Simulation summary

Within r2SCAN meta-GGA, ThSn2N (P4/nmm, No. 129) is found to have a magnetic moment of 0.00 μB/atom.
WFeGe (F-43m, No. 216) (temperature: 300) was studied in r2SCAN+rVV10, where its lattice thermal conductivity along c at 300 K by the Boltzmann equation in r2SCAN equals 36.13 W/(m K) and its rise in the lattice thermal conductivity in r2SCAN with dispersion forces at 300 K with one isotope of each element equals 5.0 %.
CaAu (Cmcm, No. 63) was studied in r2SCAN, for the best-conducting or the mean polarisation (remark: above a zero of ε1 at 2.37 eV that is too damped to count), where its energy of the lowest plasmon for the best-conducting or the mean polarisation equals 8.15 eV.
Within r2SCAN+rVV10, In4Ge(PF6)4Cl2 (C2, No. 5) is found to have a magnetic moment of 0.00 μB/atom.
Tl4SrPbTi2S8 (P2, No. 3) was studied in r2SCAN+rVV10, where its magnetic moment equals 0.00 μB/atom.
Within r2SCAN meta-GGA, Y2AlGe2 (Immm, No. 71) is found to have a density of 5.44 g/cm³, an energy above competing phases of 5 meV/atom, a cohesive energy of 4.74 eV/atom and a states at Fermi level of 0.50 per eV per atom.
SrTm5MgS8 (Immm, No. 71) was studied in r2SCAN meta-GGA, where its contrast of the reflectance between polarisations at 555 nm equals 5 points.
Within HSE06 hybrid DFT, HgBe5I12 (P1, No. 1) is found to have a lattice thermal conductivity along a at 300 K by the Boltzmann equation in HSE06 of 0.24 W/(m K), a lattice thermal conductivity along b at 300 K by the Boltzmann equation in HSE06 of 0.18 W/(m K), a lattice thermal conductivity along c at 300 K by the Boltzmann equation in HSE06 of 0.29 W/(m K), a free path beyond which half of the heat is carried at 300 K by the Boltzmann equation in HSE06 of 5.0 nm, a mean lattice thermal conductivity with one isotope of each element at 300 K by the Boltzmann equation in HSE06 of 0.22 W/(m K) and a share of the heat-carrying phonons' scattering that is by four-phonon collisions at 300 K by the Boltzmann equation in HSE06 of 36.0 %.